{"compound": "a-InGaZnO4 (cooling rate 3 K/ps)", "system": "Ga atom (bonded to 5 O; 3.58 Å from the defect) at an O vacancy (charge 0; the missing O was bonded to 3 In; nearest metals In at 1.7 Å, In at 2.1 Å, In at 2.4 Å, Ga at 2.9 Å and Ga at 3.5 Å)", "method": "LAK on r²SCAN geometries", "remark": "such values missed their lab check; a learned potential made the glass; the sign means little, as η is near 1", "⁷¹Ga quadrupolar coupling constant C_Q [MHz]": -7.3}